## Rh2Cr (Pnma)
MACE-MPA-0 (machine-learned potential) results
lowest optical phonon at the zone centre (negative if imaginary): 93.98 cm⁻¹

## Pt3NiZr4Ge4 (Pm)
PET-OMat-S (machine-learned potential) results
lowest optical phonon at the zone centre (negative if imaginary): 69.66 cm⁻¹

## MoTa4 (R-3m)
HSE06 results
lowest optical phonon at the zone centre (negative if imaginary): 121.7 cm⁻¹

## CO2 (R-3c), under 3 GPa pressure
rVV10 results
lowest optical phonon at the zone centre (negative if imaginary): 53.25 cm⁻¹

## LuMg2SbO6 (R3)
SevenNet-0 (machine-learned potential) results
lowest optical phonon at the zone centre (negative if imaginary): 145.1 cm⁻¹

## Mg3La2O6 (R3m)
SevenNet-l3i5 (machine-learned potential) results
lowest optical phonon at the zone centre (negative if imaginary): 50.41 cm⁻¹

## Al3NbCN3 (P3m1)
PET-OMat-S (machine-learned potential) results
lowest optical phonon at the zone centre (negative if imaginary): 35.01 cm⁻¹

## MgCu2SiS2Se2 (C2)
r2SCAN results
lowest optical phonon at the zone centre (negative if imaginary): 73.32 cm⁻¹